Computed values

polar orthorhombic (Pca21) HfO₂ with Ba on 3.12% of the cation sites and compensating vacancies on 1.56% of the O sites (polar-phase (001) in-plane lattice, ε∥ = -1%, this phase in its lowest-energy epitaxial orientation, single quasirandom Hf₃₁BaO₆₃ supercell) was studied in DFT-LDA (remark: not checked against measurements), where its computed E_gap (counting any defect levels) equals 3.95 eV.

brookite-type TiO₂ in which germanium replaces 3 of the titanium atoms in 8 formula units (single SQS, zero stress, space group P1) was studied in HSE06 on r2SCAN+rVV10 geometries (remark: not checked against measurements; the brookite cell's phonons weren't tested), where its computed E_gap equals 4.17 eV.